First-principles data

- Cs₂Br₂ClF₃ (P3m1): DFT-PBEsol (remark: doubtful) harmonic mean of the directional hole effective masses 6.182 m₀
- ordered TiSe₀.₅S₂.₅ (Pm): MVS (remark: doubtful) harmonic mean of the directional hole effective masses 0.831 m₀
- TeP₂O₆F₂ (P3̄): HLE16 harmonic mean of the directional hole effective masses 2.858 m₀
- InGa₅TeS₅ (Cm): r2SCAN+D3(BJ) harmonic mean of the directional hole effective masses 0.469 m₀
- SrCuTaS4 (P21/m): DFT-PBEsol (remark: doubtful) harmonic mean of the directional hole effective masses 2.233 m₀
- ordered HfS₀.₅Se₁.₅ (P2/m): r2SCAN+D3(BJ) harmonic mean of the directional hole effective masses 0.288 m₀
- CaLaCuTe3 (P21/m): HSE03 (remark: doubtful) harmonic mean of the directional hole effective masses 0.555 m₀
- Y3LuS3O4 (Amm2): DFT-r2SCAN harmonic mean of the directional hole effective masses 0.875 m₀, mixing enthalpy with respect to Amm2 Y₄S₃O₄ and Amm2 Lu₄S₃O₄ -2.820 meV atom⁻¹
- CsKSSe (P3m1): DFT-PBEsol (remark: doubtful) harmonic mean of the directional hole effective masses 1.829 m₀
- YFeF₆ (Fm3̄m): DFT-HSE06 (remark: doubtful) harmonic mean of the directional hole effective masses 1.190 m₀
- NaSc₂NbN₄ (Fmm2): r2SCAN+D3(BJ) harmonic mean of the directional hole effective masses 1.738 m₀
- Mg₄Se₂IBr₃ (Cm): rVV10 harmonic mean of the directional hole effective masses 0.587 m₀, G_VRH 14.64 GPa, aggregate Young's modulus Y (VRH) 37.34 GPa, highest Γ-point phonon frequency of the simulation cell 314.1 cm-1, mixing enthalpy with respect to P3̄m1 Mg₂SeI₂ and P3̄m1 Mg₂SeBr₂ 3.071 meV atom⁻¹, polycrystalline Poisson's ratio ν (Hill average) 0.275
- Rb₂CdF₄ (I4/mmm): LDA+SOC harmonic mean of the directional hole effective masses 0.980 m₀
- CoSb₂O₃Br₂ (P1̄), 2D slab, 2 layers: DFT-r2SCAN (remark: not the ground state) harmonic mean of the directional hole effective masses 1.448 m₀, maximum local spin moment 2.546 μB
- ScBiSb₂Se₆ (Cm), 2D slab, 2 layers: rVV10 harmonic mean of the directional hole effective masses 1.039 m₀
- In₃GaAl₄Sb₇As (Pm): DFT-r2SCAN harmonic mean of the directional hole effective masses 0.119 m₀, mixing enthalpy with respect to Pm In₃GaAl₄Sb₈ and Pm In₃GaAl₄As₈ 5.983 meV atom⁻¹
- In₂Ti₂O₇ (C2/m): MS-B86bl (remark: doubtful) harmonic mean of the directional hole effective masses 1.355 m₀
- AuN₂Te (P1̄): r2SCAN+rVV10 (remark: doubtful) harmonic mean of the directional hole effective masses 1.905 m₀
- Hf₂ZrS₄Se₂ (Cm), 2D slab, 1 layer: r2SCAN+D3(BJ) harmonic mean of the directional hole effective masses 0.240 m₀
- CsPbAs (R3m): SG4 harmonic mean of the directional hole effective masses 0.377 m₀
- In₂AlGa₃Se₆ (Cm): r2SCAN+D3(BJ) harmonic mean of the directional hole effective masses 2.401 m₀, mixing enthalpy with respect to C2/m InGa₂Se₃ and C2/m InAl₂Se₃ -3.695 meV atom⁻¹
- Li₂BaGeO₄ (I4̄2m): rVV10 (remark: doubtful) harmonic mean of the directional hole effective masses 1.225 m₀
- SnSiS2Te2 (P21): rev-vdW-DF2 (remark: doubtful) harmonic mean of the directional hole effective masses 1.731 m₀
- CdGa₂SiAs₄ (I4̄2m): DFT-PBEsol harmonic mean of the directional hole effective masses 0.067 m₀, G_VRH 37.65 GPa, aggregate Young's modulus Y (VRH) 95.36 GPa, c11 104.1 GPa, c12 49.54 GPa, c13 51.61 GPa
- BaSeS (Cmcm): optB86b-vdW harmonic mean of the directional hole effective masses 0.645 m₀
- AuGaSe₂ (Pna2₁): DFT-r2SCAN harmonic mean of the directional hole effective masses 0.714 m₀
- Zn₃HgSe₂Te₂ (Cm): DFT-r2SCAN harmonic mean of the directional hole effective masses 0.197 m₀, mixing enthalpy with respect to I4̄2m Hg₂SeTe and I4̄2m Zn₂SeTe 8.775 meV atom⁻¹
- Zr4Pd4SnGeSi2 (Pm): DFT-PBEsol harmonic mean of the directional hole effective masses 0.576 m₀
- Cs₂SnBr₃ClI₂ (Fmm2): DFT-HSE06 (remark: doubtful) harmonic mean of the directional hole effective masses 1.094 m₀
- AlGaBi₂V₄O₁₆ (P1): DFT-PBEsol (remark: doubtful) harmonic mean of the directional hole effective masses 1.425 m₀
- CsBrClF (P6₃mc): DFT-r2SCAN (remark: doubtful) harmonic mean of the directional hole effective masses 4.715 m₀
- In2Ga6Se7S (Cm): r2SCAN+D3(BJ) harmonic mean of the directional hole effective masses 0.322 m₀